{"formula": "Ni5Ga6", "sg": "Immm, orthorhombic", "case": "(001) surface plane, 17.8 Å thin film", "xc": "HSE06 hybrid DFT", "theoretical energy band gap [eV]": 0.00}
{"formula": "V3AsN", "sg": "Cmcm", "expt.": "band gap = 0 eV (filled Re3B type, a metal, no gap)", "xc": "r2SCAN meta-GGA", "theoretical energy band gap [eV]": 0.00}
{"formula": "Fe5Co3Pd2", "sg": "P4/mmm, tetragonal", "case": "(101) surface plane, 5.4 Å thin film", "xc": "HSE06 hybrid DFT", "theoretical energy band gap [eV]": 0.00}
{"formula": "MgCd2S2Te", "sg": "P3m1, trigonal", "case": "(11-20) surface plane, 8.5 Å thin film", "xc": "HISS+SOC", "theoretical energy band gap [eV]": 2.58}
{"formula": "MoIr", "sg": "P4/mmm, tetragonal", "case": "(110) surface plane, 9.7 Å thin film", "expt.": "bulk MoIr (Pmma): band gap = 0 eV (a metal, no gap)", "xc": "r2SCAN meta-GGA", "theoretical energy band gap [eV]": 0.00}
{"formula": "Fe5Ni", "case": "(010) thin film, approximately 15 Å thick, {110} in cubic notation, with ruthenium replacing the outermost iron", "xc": "HSE06 hybrid DFT", "theoretical energy band gap [eV]": 0.00}
{"formula": "GaAl2PSb2", "sg": "Imm2, orthorhombic", "case": "(100) surface plane, 8.4 Å thin film", "xc": "MS1", "theoretical energy band gap [eV]": 1.26}
{"formula": "SrIrZn2", "sg": "R-3m, rhombohedral", "case": "(11-20) surface plane, 4.3 Å thin film", "xc": "MS-B86bl", "theoretical energy band gap [eV]": 0.00}
{"formula": "TiRh2", "case": "(010) thin film, thickness ~12 Å, Ta replacing the outermost Ti atoms", "xc": "HSE03", "theoretical energy band gap [eV]": 0.00}
{"formula": "Sr3RhN3", "sg": "P63/m", "case": "(0001) surface, 5.3 Å film", "xc": "HSE06 hybrid DFT", "remark": "doubtful", "theoretical energy band gap [eV]": 0.31}
{"formula": "TaVSn2Se8", "sg": "P-1", "xc": "HSE06+D3(BJ)", "theoretical energy band gap [eV]": 0.00}
{"formula": "BeCdHg3S5", "sg": "P1, triclinic", "xc": "HSE06 hybrid DFT", "theoretical energy band gap [eV]": 1.51}